Simulation summary

Within PBE+D3(BJ), trigonal ordered SnSSe0.5Te0.5 [P3m1, trigonal] (+2% biaxial strain in the (0001) plane) is found to have a V/N of 25.5 Å^3/atom.

Within r2SCAN+rVV10, rhombohedral GeBi2As2I2 [R-3m, rhombohedral] (remark: doubtful: the gap is so narrow that the bands may be inverted) is found to have an electron effective mass m* of 0.09 m0.